First-principles data

[DFT (LDA)] bilayer of GaSe-type In2SSe (S-In-In-Se from the bottom) on InSe in AbbA AccA stacking, stacking listed bottom to top, anions in uppercase, layers strained to a common in-plane lattice constant (remark: not checked against measurements): energy vs. the AbbA BaaB stacking = 76.60 meV per unit cell, perpendicular distance between facing atomic planes of neighbouring layers = 3.668 Å, electrostatic potential difference (vacuum above minus vacuum below) = 214.5 mV